Within DFT-r2SCAN, substitutional Cu on the Ag site in triclinic Mg13Ag2 intermetallic in P-1 (1 in 6) (remark: doubtful: the k-mesh, or the interpolation on it, may be too coarse) is found to have a unit-cell parameter a of 5.894 angstrom, a cell parameter along the b axis of 7.658 angstrom and a cell length c of 7.788 angstrom. InScN2 in Pmc21 was studied in DFT-r2SCAN, where its unit-cell parameter a equals 3.555 angstrom, its cell parameter along the b axis equals 6.127 angstrom, its cell length c equals 5.514 angstrom, its mass density equals 5.193 g/cm³, its mean nearest-neighbor separation equals 2.119 angstrom and its shortest interatomic contact equals 2.104 angstrom. tetragonal Pt2Pd3Cu intermetallic in P4/mmm was studied in DFT-PBEsol, where its unit-cell parameter a equals 2.750 angstrom, its cell length c equals 11.24 angstrom, its mass density equals 15.10 g/cm³, its mean nearest-neighbor separation equals 2.671 angstrom and its average distance from Pd to its 12 nearest neighbors equals 2.718 angstrom. Within DFT-r2SCAN, CaY2AlO in P4/mmm is found to have a unit-cell parameter a of 4.749 angstrom, a cell length c of 4.713 angstrom, a mass density of 4.075 g/cm³, a mean nearest-neighbor separation of 2.561 angstrom and an average distance from Al to its 12 nearest neighbors of 3.350 angstrom. Within DFT-r2SCAN, hexagonal Hf3ZrN4 (hafnium zirconium nitride) in P-6m2 is found to have a unit-cell parameter a of 3.146 angstrom and a cell length c of 10.87 angstrom. Substitutional Ti on the In site in fluorite-type In2Au (25% Ti) was studied in DFT-r2SCAN, where its unit-cell parameter a equals 6.429 angstrom, its mean dopant-site bond length (CN = 4) equals 2.725 angstrom and its volumetric strain based on volume per atom equals -6.272 %. Substitutional Br on the S site (next to 3 Cd and 1 Mg) in monoclinic CdMgSSe in Pm (1 in 8) was studied in DFT-r2SCAN, where its unit-cell parameter a equals 5.951 angstrom, its cell parameter along the b axis equals 4.213 angstrom, its cell length c equals 8.420 angstrom, its mean dopant-site bond length (CN = 4) equals 2.849 angstrom and its volumetric strain based on volume per atom equals 2.762 %. Substitutional Ir on the Mo site in trigonal MoN (molybdenum nitride) in P3m1 (1 in 18) was studied in DFT-r2SCAN, where its unit-cell parameter a equals 2.863 angstrom, its cell length c equals 2.864 angstrom, its mean dopant-site bond length (CN = 6) equals 2.345 angstrom and its volumetric strain based on volume per atom equals 0.920 %. Substitutional Sn on the Sb site in tetragonal In4PAsSb2 in P-4m2 (1 in 8) was studied in DFT-r2SCAN, where its unit-cell parameter a equals 4.415 angstrom, its cell length c equals 12.73 angstrom, its mean dopant-site bond length (CN = 4) equals 2.797 angstrom and its volumetric strain based on volume per atom equals 0.000 %. tetragonal SnSi9 (tin silicide) in I-4 was studied in DFT-r2SCAN, where its unit-cell parameter a equals 8.761 angstrom and its cell length c equals 5.548 angstrom. trigonal AlGa2NP2 in P3m1 was studied in DFT-r2SCAN, where its unit-cell parameter a equals 3.643 angstrom and its cell length c equals 17.96 angstrom. Within DFT-r2SCAN, orthorhombic Pt3Sn2 intermetallic in Pnma is found to have a unit-cell parameter a of 7.572 angstrom, a cell parameter along the b axis of 5.567 angstrom, a cell length c of 8.885 angstrom, a mass density of 14.59 g/cm³, a mean nearest-neighbor separation of 2.688 angstrom and a shortest interatomic contact of 2.631 angstrom. In experiments on Sr3Ga2As4 (C2/c), the density is 4.847 g/cm³ (single crystal, 200 K, calculated from X-ray cell). Sr3Ga2As4 in C2/m was studied in DFT-r2SCAN, where its unit-cell parameter a equals 14.25 angstrom, its cell parameter along the b axis equals 4.249 angstrom, its cell length c equals 10.22 angstrom, its mass density equals 4.722 g/cm³, its mean nearest-neighbor separation equals 2.650 angstrom and its conventional-cell β equals 127.1 deg. Within DFT-r2SCAN, LaInOSe2 in Aem2 is found to have a unit-cell parameter a of 13.41 angstrom, a cell parameter along the b axis of 5.832 angstrom and a cell length c of 5.928 angstrom. tetragonal Na3GaI4 (sodium gallium iodide) in I4/mmm was studied in DFT-r2SCAN, where its unit-cell parameter a equals 6.501 angstrom and its cell length c equals 13.02 angstrom. In experiments on AgCu (amorphous), the density is 9.75 g/cm³ (metallic glass). Within DFT-r2SCAN, tetragonal AgCu intermetallic in P4/nmm is found to have a unit-cell parameter a of 2.864 angstrom, a cell length c of 14.02 angstrom, a mass density of 9.896 g/cm³, a mean nearest-neighbor separation of 2.620 angstrom and a shortest interatomic contact of 2.461 angstrom.